Calculated properties

Q: What does r²SCAN give for the (101) Zr2Cu surface (space group I4/mmm)?
A: The surface energy per unit area is 2.02 J/m².